* Hf2RuAl3 (P63/mmc), (10-10) surface, 9.0 Å film: vdW-DF-cx density of states within about 0.2 eV of the Fermi level 0.820 states/eV per atom
* intermetallic HfAu5 (Cmmm): DFT (PBEsol) bulk modulus 168 GPa
* intermetallic LaYGaAl (F-43m), Ge substitutional on Al, 1 in 16: DFT (PBEsol) substitution energy -0.82 eV
* Ag2AlGaTe4 (P21): PET-OMat-S (machine-learned potential) volume 31.0 Å³/atom
* zirconium titanium germanide ZrTi6Ge4 (R-3m): r2SCAN+SOC density of states within about 0.4 eV of the Fermi level 0.902 states/eV per atom
* rhombohedral barium bismuth oxide, Ta substitutional on Ba, 1 in 8: DFT (PBEsol) substitution energy -1.43 eV
* platinum telluride PtTe (R-3m), Zn substitutional on Pt, 1 in 14: DFT-LDA (remark: doubtful: it includes the strain energy of another functional's geometry) substitution energy 0.70 eV
* titanium aluminum chloride TiAlCl6 (R-3): r2SCAN-L net moment 0.12 μB/atom
* Ga2AlAsTeS2 (Cm): DFT (PBEsol) energy of formation -0.49 eV/atom
* intermetallic ZrAuGa (P6_3mc), (11-20) face, 8.7 Å film: DFT (r2SCAN) surface energy 1.88 J/m2
* silver vanadium fluoride AgVF6 (C2/m): hybrid DFT (HSE06) calculated smallest direct gap 2.076 eV
* sodium lithium indium fluoride NaLi2InF6 (R3), Zn substitutional on Li (site 1 of 2), 1 in 8: hybrid DFT (HSE06) calculated widest gap near the Fermi level 6.700 eV, calculated gap between filled and empty levels 0.000 eV
* Sc2SnO2 (I4/mmm): MACE-MPA-0 (machine-learned potential) bulk modulus 65 GPa
* copper molybdenum selenide Cu2MoSe4, vanadium substitutional on Mo in a sheet, 1 in 4: hybrid DFT (HSE06) electron affinity 5.74 eV
* ordered NiZr0.875Ti0.125 (I4/mmm): DFT (r2SCAN) net moment 0.19 μB/atom
* PdNiAu2Sn6 (P21/c), (010) surface, 6.4 Å film: DFT (r2SCAN) mean distance to the nearest neighbour 2.610 Å, distance between the film's outermost nuclei 5.216 Å, shortest distance between two atoms 2.512 Å
* ordered Ba0.5Ca0.5S (P6_3/mmc), (11-20) face, 10.4 Å film: DFT (PBEsol) ionization energy 3.86 eV
* sodium molybdenum fluoride Na2MoF6 (P-31m): DFT-LDA density of states within about 0.4 eV of the Fermi level 0.462 states/eV per atom, spin polarisation near the Fermi level 99.92 %, largest spin moment on one atom 1.611 μB
* ordered Ag2Cd0.5Hg0.5Br4 (Amm2): DFT (r2SCAN) energy of formation -0.67 eV/atom
* intermetallic BaRh2In (R-3m), (11-20) face, 9.2 Å film: r2SCAN+SOC (remark: doubtful: it includes the strain energy of another functional's geometry) surface energy 0.99 J/m2
* Y3Ag2Al (C2/m): DFT (r2SCAN) bulk modulus 70 GPa
* NaPbIrH6 (F-43m): optB88-vdW (remark: doubtful: it includes the strain energy of another functional's geometry) energy of formation -0.17 eV/atom
* intermetallic TaCo2Ni, (0001)-oriented film, about 12 Å thick (on the ordered crystal's own axes), with Cu for the outermost Co: hybrid DFT (HSE06) density of states within about 0.2 eV of the Fermi level 0.459 states/eV per atom
* Mg4PdAg2Sn (R-3m), neutral Ag vacancy, 32-atom cell, from the pure elements: PET-MAD-S 1.6 (machine-learned potential) defect formation energy 0.44 eV
* Zr5Si3N (P6_3/mcm), Ge substitutional on Si, 1 in 12: hybrid DFT (HSE06) density of states within about 0.4 eV of the Fermi level 0.328 states/eV per atom
* barium aluminum oxide BaAl4O7 (C2/c), neutral O vacancy (site 3 of 4), 48-atom cell, from the pure elements: DFT (PBEsol) defect formation energy 5.94 eV
* SrIrZn2 (P63/mmc), (10-10) surface, 7.4 Å film: MGGAC work function 3.45 eV
* Rb2NaCuF6 (Fm-3m), Zn substituting for Cu, 1 in 4: DFT (PBEsol) (remark: doubtful: two programs disagree under PBEsol) substitution energy -1.20 eV
* SnGe4Se4Te (R3m), (11-20) surface, 4.0 Å film: HISS calculated band gap 1.66 eV
* magnesium cadmium tin oxide Mg2CdSn3O6 (Cm), neutral O vacancy (site 3 of 3), 48-atom cell: HSE06+D3(BJ) calculated widest gap near the Fermi level 1.610 eV, calculated gap between filled and empty levels 1.610 eV
* zirconium vanadium telluride ZrV2Te6 (C2/m), freestanding sheet, 2 layers: optB88-vdW work function 5.10 eV
* Pd8SnAs2 (P-1): PET-MAD-S 1.6 (machine-learned potential) bulk modulus 142 GPa